{"formula": "Cl diffusion along the Σ3 (112)[1-10] symmetric tilt grain boundary in fcc Cu", "xc": "PBEsol", "remark": "the same calculation in r2SCAN missed its lab check", "E_m of the substitutional Cl–Cu vacancy pair along [11-1] [eV]": 1.03, "chlorine interstitial or interstitialcy migration barrier in the [1-10] direction [eV]": 0.31, "chlorine interstitial or interstitialcy migration barrier in the [11-1] direction [eV]": 0.68}